First-principles data

Crystal; Space group; Functional; Result
Ge3Se4; #12; PBEsol; enthalpy of formation -0.20 eV per atom
CrMo2W2C5; #8; r²SCAN; volume per atom 10.0 Å³ per atom